Crystal	Space group	Case	Functional	Formation energy per atom [eV per atom]
Ge₃As₂P	No. 12	two-dimensional structure, 1 monolayer	rVV10	0.07